First-principles data

formula; space group; case; method; remark; result
Sr₂STe; R3̄m, #166; -; DFT-r2SCAN; -; bulk modulus 42 GPa
SiBiSe₃; P3̄1m, #162; -; HSE06+D3; -; calculated smallest direct gap 1.499 eV
AgPCO; P21/m; -; r2SCAN+D3(BJ); without LO-TO splitting; highest zone-center phonon 1962 cm-1
NbWAl; Imma, #74; -; N12; -; volume 16 Å³/atom
In₄GaP₂Sb₃; R3m, #160; +1.6% biaxial strain parallel to (0001); DFT-r2SCAN; -; "lattice constant a 4.461 Å; lattice constant c 53.49 Å; density 5.166 g/cm³; mean distance to the nearest neighbour 2.651 Å; shortest distance from P to its first shell of neighbours 2.558 Å; longest distance from P to its first shell of neighbours 2.677 Å"
BiAlSe₃; R3m, #160; -; PET-OMAD-S+D3(BJ) (machine-learned potential); without LO-TO splitting; highest zone-center phonon 327 cm-1
Ta₂TiCo₉; P3̄m1, #164; -; DFT-PBEsol; -; "longitudinal speed of sound in a polycrystal 6.296 km/s; transverse speed of sound in a polycrystal 3.531 km/s; elastic Debye temperature 520.3 K"
Te2Se; P63mc; at 1.5 GPa; r2SCAN+D3(BJ); -; change in volume -4.540 %
KZrF₅; Immm, #71; -1% biaxial strain parallel to (001); DFT-PBEsol; -; static dielectric constant 8
Ga₅AlN₄As₂; P3m1, #156; with the lattice vectors of Ga₅AlN₄P₂; DFT-PBEsol; -; density of states within about 0.4 eV of the Fermi level 0.123 states/eV per atom
In₆P₅As; C222, #21; -; PET-MAD-S 1.6 (machine-learned potential); -; "shear modulus (Hill average) 28.68 GPa; Young's modulus (Hill average) 74.69 GPa; Poisson's ratio (Hill average) 0.302; Vickers hardness (empirical estimate) 4.331 GPa; longitudinal speed of sound in a polycrystal 4.562 km/s; transverse speed of sound in a polycrystal 2.429 km/s"
Ga3In2As4Sb; Imm2; -; DFT-r2SCAN; without LO-TO splitting; highest zone-center phonon 255 cm-1
BaRh₂Cu₃; P6/mmm, #191; -; r2SCAN+SOC; -; density of states within about 0.2 eV of the Fermi level 0.761 states/eV per atom
BaMgB₂O₅; C2, #5; +1% biaxial strain parallel to (100); SevenNet-0+D3(BJ) (machine-learned potential); -; volume 13 Å³/atom
Ti2Pt2Pd2InAl; P-4m2; -; MACE-MPA-0 (machine-learned potential); doubtful: it relaxed to a cell whose proportions differ from the given one's by over 8%; volume 16 Å³/atom
GeSH₂; Cm, #8; -; rev-vdW-DF2; -; calculated band gap 2.2 eV
Y2Fe2Ga; Immm; on the lattice of Y2Ru2Ga; DFT-r2SCAN; without LO-TO splitting; highest zone-center phonon 208 cm-1
Ag₂ZrCl₆; R3̄, #148; -2% biaxial strain parallel to (0001); DFT (LDA); -; "energy relative to the unstrained cell 2.563 meV/atom; mean in-plane stress, positive in tension -0.937 GPa"
MgCd2HgS4; Pm; -2.4% uniaxial strain along [001]; DFT-r2SCAN; -; volume 25 Å³/atom
SrSn₃O₄; P6̄2c, #190; -; r2SCAN+D3(BJ)-ATM; -; formation energy -1.9 eV/atom
Ge5S2Se2Te; R3m; -; DFT-PBEsol; -; elastic Debye temperature 280.3 K
NbPt; Pmma; -1.6% uniaxial strain along [001]; SevenNet-0 (machine-learned potential); -; volume 17 Å³/atom
MgGeN2; P3m1; -; PET-OMAD-S (machine-learned potential); -; formation energy -0.5 eV/atom
PtN₂O₂; R3̄m, #166; (0001) in-plane biaxial strain of +4.5%, no out-of-plane cell relaxation; DFT (LDA); doubtful: it relaxed to a cell whose proportions differ from the given one's by over 8%; "energy relative to the unstrained cell 43.75 meV/atom; mean in-plane stress, positive in tension 11.51 GPa"